Simulation summary

Q: What does DFT-PBEsol give for a neutral Ga vacancy (site 1 of 3) in Ga5Al2PAs6 (space group I-4m2) (28-atom cell, from the pure elements)?
A: The formation enthalpy is 3.43 eV.

Q: What does N12 give for AlGa2Au3(001) surface (space group Pmmn) (t_film = 10.5 Å)?
A: The E_vac − EF is 3.91 eV.

Task: estimate the DFT (r2SCAN) result for MoNbB (space group P21/m).
Answer: DOS near EF (about ±0.4 eV) 0.354 states/eV per atom

Q: What does DFT (r2SCAN) give for the (100) surface of Co2Cu5 (space group C2/m) (4.1 Å film)?
A: The E_vac − EF is 4.61 eV.

Q: What does DFT (r2SCAN) give for zirconium replacing platinum in L12 AgPt3 (substituted fraction x = 1/24) (remark: doubtful)?
A: The substitution energy E_sub is -3.48 eV.

Q: What does r²SCAN+D3(BJ)-ATM give for BaI4(100) surface (space group P-1) (t_film = 5.7 Å)?
A: The calculated Eg^dir is 1.983 eV.

Task: estimate the r²SCAN+SOC result for Ru3Sc3Ge2Si(10-10) surface (space group P-62m) (t_film = 17.9 Å) (remark: doubtful: it includes the strain energy of another functional's geometry).
Answer: surface energy 2.08 J/m²

Task: estimate the DFT-PBEsol result for cobalt replacing silver (4-fold site) in silver(I) phosphate (Ag3PO4) (space group P-1) (substituted fraction x = 1/12) (remark: doubtful: the moment doesn't fit the electron count, so bands are partly filled on this k-mesh).
Answer: total magnetization of the cell 2.423 Bohr magnetons and largest single-site spin moment (m_max) 2.160 Bohr magnetons

Q: What does DFT-PBEsol give for indium replacing magnesium (4-fold site) in Mg9Si5 (space group P63/m) (substituted fraction x = 1/18)?
A: The DOS near EF (about ±0.4 eV) is 0.224 states/eV per atom.

Task: estimate the r²SCAN+SOC result for indium replacing aluminum (site 2 of 2) in Al3Pt12Nb (space group P4/mmm) (substituted fraction x = 1/6) (remark: doubtful: it includes the strain energy of another functional's geometry).
Answer: substitution energy E_sub 1.20 eV

Q: What does DFT (r2SCAN) give for PtFe3(0001) surface (space group P63/mmc) (t_film = 10.6 Å)?
A: The DOS near EF (about ±0.2 eV) is 0.840 states/eV per atom, the spin polarization near EF is -70.20 % and the largest single-site spin moment (m_max) is 3.166 Bohr magnetons.

Task: estimate the DFT-PBEsol result for a (11-20) film of KRhF6 (about 8 Å thick, with Br for the outermost F).
Answer: VBM depth below vacuum 5.93 eV

Q: What does hybrid DFT (HSE06) give for TiZr3O8 (space group Pm)?
A: The calculated energy gap is 4.42 eV.

Q: What does hybrid DFT (HSE06) give for TlAgNa2Cl6 (space group R3)?
A: The calculated maximum bandgap in the neighbourhood of the Fermi energy is 2.523 eV and the calculated HOMO-LUMO energy gap ΔEHL is 2.347 eV.

Q: What does SevenNet-l3i5 (machine-learned potential) give for In5Y4Se3 (space group C2/m)?
A: The B0 is 58 GPa.

Task: estimate the hybrid DFT (HSE06) result for Zn5PdPt4 (space group P4/mmm) (remark: doubtful: it includes the strain energy of another functional's geometry).
Answer: formation energy per atom -0.73 eV atom⁻¹

Q: What does HSE06+D3 give for an atomically thin sheet of titanium dichloride (TiCl2) (space group Fmm2) (2-layer stack)?
A: The mean NN distance is 2.437 Å, the thickness d from the bottommost to the topmost atom is 9.624 Å and the avg. interlayer spacing is 6.472 Å.

Q: What does hybrid DFT (HSE06) give for the (100) surface of FeCo4Ni8 (space group C2/m) (7.8 Å film)?
A: The E_vac − EF is 4.25 eV.

Q: What does hybrid DFT (HSE06) give for AlCu2(10-10) surface (space group P-3m1) (t_film = 10.7 Å)?
A: The E_vac − EF is 4.46 eV.

Q: What does mBEEF give for In4CdP4Se (space group R3m) (remark: doubtful: it includes the strain energy of another functional's geometry)?
A: The formation energy per atom is -0.37 eV atom⁻¹.

Task: estimate the DFT (r2SCAN) result for the neutral nickel vacancy (next to 5 Co and 7 Ni) in Ni5Co7 (space group Pmm2) (36-atom simulation cell, Ni-rich chemical potentials) (remark: doubtful: it includes the strain energy of another functional's geometry).
Answer: formation enthalpy 1.59 eV

Task: estimate the GAM result for a neutral Li interstitial in KTaO3 (space group C2/m) (30-atom cell).
Answer: total magnetization of the cell 1 Bohr magnetons and largest single-site spin moment (m_max) 0.599 Bohr magnetons

Task: estimate the SOGGA result for MgRbSbBr6(11-20) surface (space group P312) (t_film = 10.6 Å).
Answer: electron affinity χ 3.73 eV

Q: What does DFT (r2SCAN) give for Ti2ZrMoSe6S2 (space group C2)?
A: The total magnetic moment per atom is 0.17 μ_B/atom.